Computed values

HSE06 hybrid DFT run on sapphire (aluminum(III) oxide), Ga-Mg pair (Ga_{Al}–Mg_{Al}), charge +2, spin 3/2, about C1 symmetry, nucleus: Ga with 6 O at 1.87 to 2.08 Å, part of the defect, 4.92 Å from the atom with the most spin (remark: the isotropic part lacks core polarization) finished: isotropic ⁶⁹Ga hyperfine coupling a = -3.31 MHz, axial ⁶⁹Ga hyperfine coupling b (A∥ = a + 2b) = 0.32 MHz
HSE06 hybrid DFT run on 4H-carborundum (P63mc, #186), O-Sc pair (O_{C}–Sc_{Si}), ground-state structure at each charge state q (remark: not checked against measurements) finished: relaxation volume (charge +1, Fermi level at the valence band top) = 6.2 Å³, relaxation volume (charge +1, Fermi level at the conduction band bottom) = 6.6 Å³, slope of the formation energy with tensile biaxial strain in the (001) plane (charge +1, Fermi level at the valence band top) = -264 meV/%, slope of the formation energy with tensile strain under uniaxial stress along [100] (charge +1, Fermi level at the valence band top, minimum over orientations) = -123 meV/%, slope of the formation energy with tensile strain under uniaxial stress along [100] (charge +1, Fermi level at the valence band top, maximum over orientations) = -67 meV/%
r2SCAN+rVV10 run on fluorinated m-ZrO2(001) (7.5 bridging F nm⁻²) after exchange of 5.6 O nm⁻² for 2 F apiece, cell area 1.07 nm² finished: mean Bader charge before the modification (surface Zr bonded to 2 F of the added atoms) = 2.71 e, mean Bader charge after the modification (surface Zr bonded to 2 F of the added atoms) = 2.78 e, mean length of the intact back bonds to F, O before the modification (surface Zr bonded to 2 F of the added atoms) = 2.171 Å, mean length of the intact back bonds to F, O after the modification (surface Zr bonded to 2 F of the added atoms) = 2.151 Å
r2SCAN+rVV10 run on CO on GaAs(110) with every top Ga capped by one OH and every top As capped by one H, molecularly adsorbed at 0.74 per nm² (remark: the surface is metastable, as it has a lower form; at best metastable, as a reacted form is lower in r2SCAN+rVV10) finished: shortest nonbonded distance from adsorbate C to surface H = 2.26 Å, largest change in C-O bond length on adsorption = -0.001 Å
HISS run on O vacancy next to 2 substitutional N on 2 neighboring O sites, near the interface of amorphous SiO2 on amorphous InGaZnO4, 0.3 angstroms inside the SiO2 (amorphous) from interface 1 (remark: one site in one model; a metastable level in HSE06; involves a charge at which two N have bonded as N2 or its anion; the defect moves or rebonds away from this site; includes a wider rearrangement of the stack; an unsure charge correction; the same calculation in HSE06 missed its lab check) finished: transition level above valence band of amorphous InGaZnO4 (+5/+4) = 1.13 eV, transition level above valence band of amorphous InGaZnO4 (+4/+3) = 2.84 eV, transition level above valence band of amorphous InGaZnO4 (+3/+2) = 3.31 eV
LAK on r2SCAN geometries run on amorphous oxide of Ga and Zn in the atomic ratio 1:1, Ga atom (bonded to 4 O at 1.83 to 1.88 Å) (the lower in coupling of 2 such), melt-quench model no. 8, without defects (remark: such values missed their lab check; a learned potential made the glass) finished: quadrupole coupling C_Q of ⁷¹Ga = -8.1 MHz
r2SCAN meta-GGA run on amorphous indium gallium zinc oxide with an atomic ratio of In:Ga:Zn = 4:1:1, O atom (bonded to 3 In; 3.49 Å from the defect) at interstitial H (charge +1; as a hydroxyl; nearest metals In at 2.6 Å, In at 2.7 Å, In at 2.7 Å, In at 3.0 Å and In at 3.1 Å) (remark: such values missed their lab check; a learned potential made the glass) finished: quadrupole coupling C_Q of ¹⁷O = 3.45 MHz, field-gradient asymmetry η = 0.57
transition-state theory on rev-vdW-DF2//r2SCAN+rVV10 run on β-Si3N4(0001) with 6.0 NH2 and 6.0 NH per nm², etch step (*N)ZrF3 + HF(g) + H2O(g) → *NH + H2O(g) + ZrF4(g) (HF breaking the last Zr-N back bond, with H2O as the proton's relay; once the site has reacted with 2 HF; Zr in place of the reacting Si atom; the site also has a dative bond to *NH2), 1.50 nm² cell (remark: r2SCAN+rVV10 missed its lab check on barriers; a higher saddle may lie on the way; the products lie above the transition state) finished: log10 of the rate constant of crossing the barrier in s⁻¹ (from the adsorbed state, 25 °C) = -4.9, log10 of the rate constant of crossing the barrier in s⁻¹ (from the adsorbed state, 250 °C) = 2.5, log10 of the rate constant of crossing the barrier in s⁻¹ (from the adsorbed state, 600 °C) = 6.4